KErTe2 (11-20) with a MgS (100) overlayer / r2SCAN+rVV10 with HSE06 band edges (remark: 4f levels left out) / VBO (film − the substrate): -1.67 eV / CBO (film − the substrate): 0.52 eV
Bi2Se3 (0001) with a Ba2ZrS4 (001) overlayer / r2SCAN+rVV10 with HSE06 band edges / VBO (film − the substrate): 0.44 eV
CdTe (110) with a ZnSnSb2 (110) overlayer / r2SCAN+rVV10 (remark: not checked against measurements) / VBO (film − the substrate): 0.76 eV / CBO (film − the substrate): -0.11 eV
RbTbS2 (10-11) with a ScAlN2 (010) [wurtzite (10-10)] overlayer / r2SCAN+rVV10 with HSE06 band edges (remark: 4f levels left out) / VBO (film − the substrate): 1.66 eV / CBO (film − the substrate): 2.74 eV